Simulation summary

Sr2SCl2 [C2/m, no. 12] by vdW-DF-C09 → shear modulus (Hill average) 14.52 GPa, Young's modulus (Hill average) 37.12 GPa, elastic constant C11 63.47 GPa, elastic constant C12 19.68 GPa, elastic constant C13 17.81 GPa, elastic constant C33 30.32 GPa
Mn2FeB2 [P4/mbm, no. 127] by MACE-MPA-0 (machine-learned potential) → shear modulus (Hill average) 174.6 GPa, Young's modulus (Hill average) 413.9 GPa, elastic constant C11 447.2 GPa, elastic constant C12 116.5 GPa, elastic constant C13 143.5 GPa, elastic constant C33 297.4 GPa
Sr2CoCuP2 [P-6m2] by MACE-MPA-0 (machine-learned potential) → shear modulus (Hill average) 37.66 GPa, Young's modulus (Hill average) 96.01 GPa, elastic constant C11 136.3 GPa, elastic constant C12 54.54 GPa, elastic constant C13 37.29 GPa, elastic constant C33 114.3 GPa
Fe3Co2Pt4 [C2/m] by EAM (force field) → shear modulus (Hill average) 49.81 GPa, Young's modulus (Hill average) 138.4 GPa, Poisson's ratio (Hill average) 0.389, longitudinal speed of sound in a polycrystal 4.191 km/s, transverse speed of sound in a polycrystal 1.785 km/s, elastic Debye temperature 258.3 K
CdPSe2S [C2/m, no. 12] by rVV10 → shear modulus (Hill average) 14.06 GPa, Young's modulus (Hill average) 36.47 GPa, Poisson's ratio (Hill average) 0.297
scheelite-type ZrGeO4 by rigid-ion Morse (force field) → shear modulus (Hill average) 116.5 GPa, Young's modulus (Hill average) 302.1 GPa, elastic constant C11 499.4 GPa, elastic constant C12 189.7 GPa, elastic constant C13 125.7 GPa, elastic constant C33 379.2 GPa
Hf5ZrMnZn5 [Imm2, no. 44] by SevenNet-0 (machine-learned potential) → shear modulus (Hill average) 12.38 GPa, Young's modulus (Hill average) 35.85 GPa, highest zone-centre vibration of the computed cell 172.0 cm⁻¹, energy of mixing from Zr6MnZn5 and Hf6MnZn5 in the Immm structure 1.956 meV/atom, Poisson's ratio (Hill average) 0.448, longitudinal speed of sound in a polycrystal 3.522 km/s
Sr2AgPdNi7Au [P-6m2, no. 187] by MACE-MPA-0 (machine-learned potential) → shear modulus (Hill average) 47.27 GPa, Young's modulus (Hill average) 122.0 GPa, elastic constant C11 145.5 GPa, elastic constant C12 60.16 GPa, elastic constant C13 69.89 GPa, elastic constant C33 194.7 GPa
La2FeO4 [I4/mmm, no. 139] by PET-OMat-S (machine-learned potential) → shear modulus (Hill average) 47.18 GPa, Young's modulus (Hill average) 124.7 GPa, highest zone-centre vibration of the computed cell 673.6 cm⁻¹, Poisson's ratio (Hill average) 0.321, longitudinal speed of sound in a polycrystal 5.138 km/s, transverse speed of sound in a polycrystal 2.639 km/s
Ti2TaAl9 [C2/m] by EAM (force field) → shear modulus (Hill average) 20.36 GPa, Young's modulus (Hill average) 56.19 GPa, Poisson's ratio (Hill average) 0.380, longitudinal speed of sound in a polycrystal 4.957 km/s, transverse speed of sound in a polycrystal 2.179 km/s, elastic Debye temperature 286.1 K
Ti5MnPt6 [Immm, no. 71] by SevenNet-0 (machine-learned potential) → shear modulus (Hill average) 38.09 GPa, Young's modulus (Hill average) 107.8 GPa, Poisson's ratio (Hill average) 0.415, longitudinal speed of sound in a polycrystal 4.502 km/s, transverse speed of sound in a polycrystal 1.714 km/s, elastic Debye temperature 231.5 K
BNbO4 [F-43m, no. 216] by SevenNet-l3i5 (machine-learned potential) → shear modulus (Hill average) 27.93 GPa, Young's modulus (Hill average) 78.06 GPa, elastic constant C11 152.4 GPa, elastic constant C12 114.6 GPa, elastic constant C44 36.31 GPa, Poisson's ratio (Hill average) 0.398
Pd9Sn2Pb [P-3m1] by MACE-MPA-0 (machine-learned potential) → shear modulus (Hill average) 53.19 GPa, Young's modulus (Hill average) 142.1 GPa, highest zone-centre vibration of the computed cell 181.3 cm⁻¹, energy of mixing from Pd3Sn and Pd3Pb in the Pm-3m structure -0.243 meV/atom, Poisson's ratio (Hill average) 0.336, longitudinal speed of sound in a polycrystal 4.341 km/s
Ca2AuGa [Fm-3m] by MACE-MPA-0 (machine-learned potential) → shear modulus (Hill average) 20.21 GPa, Young's modulus (Hill average) 51.85 GPa, elastic constant C11 55.22 GPa, elastic constant C12 32.11 GPa, elastic constant C44 29.38 GPa, Poisson's ratio (Hill average) 0.283
Ba4SSe3 [R-3m] by PET-MAD-S 1.6 (machine-learned potential) → shear modulus (Hill average) 24.85 GPa, Young's modulus (Hill average) 61.97 GPa, elastic constant C11 72.55 GPa, elastic constant C12 22.00 GPa, elastic constant C13 28.16 GPa, elastic constant C33 65.36 GPa
In3PAs2 [I-4m2, no. 119] by GGA-PBEsol → shear modulus (Hill average) 28.34 GPa, Young's modulus (Hill average) 73.47 GPa, elastic constant C11 104.0 GPa, elastic constant C12 28.74 GPa, elastic constant C13 47.66 GPa, elastic constant C33 84.27 GPa
La6SbBi5 [C2/m] by PET-OMat-S (machine-learned potential) → shear modulus (Hill average) 23.10 GPa, Young's modulus (Hill average) 59.46 GPa, Poisson's ratio (Hill average) 0.287, longitudinal speed of sound in a polycrystal 3.200 km/s, transverse speed of sound in a polycrystal 1.749 km/s, elastic Debye temperature 174.8 K
Ta4HfV3C6 [P1, no. 1] by SevenNet-l3i5 (machine-learned potential) → shear modulus (Hill average) 97.45 GPa, Young's modulus (Hill average) 256.5 GPa, highest zone-centre vibration of the computed cell 717.1 cm⁻¹, energy of mixing from Ta2V2C3 and Ta2Hf2C3 in the C2/m structure 40.78 meV/atom, Poisson's ratio (Hill average) 0.316, longitudinal speed of sound in a polycrystal 5.682 km/s
ZnCd3Hg4Te8 [Cm, no. 8] by PET-OMAD-S (machine-learned potential) → shear modulus (Hill average) 13.07 GPa, Young's modulus (Hill average) 35.44 GPa, highest zone-centre vibration of the computed cell 171.7 cm⁻¹, energy of mixing from CdHgTe2 and ZnHgTe2 in the P3m1 structure 0.861 meV/atom, Poisson's ratio (Hill average) 0.355, longitudinal speed of sound in a polycrystal 2.912 km/s
YIrPtSi2 [P4/nmm, no. 129] by PET-MAD-S 1.6 (machine-learned potential) → shear modulus (Hill average) 61.45 GPa, Young's modulus (Hill average) 162.4 GPa, elastic constant C11 246.7 GPa, elastic constant C12 94.40 GPa, elastic constant C13 115.8 GPa, elastic constant C33 222.0 GPa
La2S3 [R-3c] by r2SCAN meta-GGA → shear modulus (Hill average) 18.94 GPa, Young's modulus (Hill average) 51.35 GPa, elastic constant C11 97.92 GPa, elastic constant C12 62.21 GPa, elastic constant C13 43.56 GPa, elastic constant C33 63.50 GPa
Sc2NiIn2Sn4 [Cmmm, no. 65] by PET-OMat-S (machine-learned potential) → shear modulus (Hill average) 36.53 GPa, Young's modulus (Hill average) 92.45 GPa, Poisson's ratio (Hill average) 0.266, longitudinal speed of sound in a polycrystal 4.053 km/s, transverse speed of sound in a polycrystal 2.290 km/s, elastic Debye temperature 268.2 K
MnRu2Al5 [I4/mmm, no. 139] by PET-OMat-S (machine-learned potential) → shear modulus (Hill average) 76.75 GPa, Young's modulus (Hill average) 197.2 GPa, highest zone-centre vibration of the computed cell 416.7 cm⁻¹, energy of mixing from Mn3Al5 and Ru3Al5 in the P4/mmm structure 16.46 meV/atom, Poisson's ratio (Hill average) 0.284, longitudinal speed of sound in a polycrystal 6.577 km/s
LaPd4Sn2 [P42/mnm] by MACE-MPA-0 (machine-learned potential) → shear modulus (Hill average) 25.75 GPa, Young's modulus (Hill average) 70.99 GPa, elastic constant C11 106.8 GPa, elastic constant C12 90.38 GPa, elastic constant C13 85.89 GPa, elastic constant C33 148.4 GPa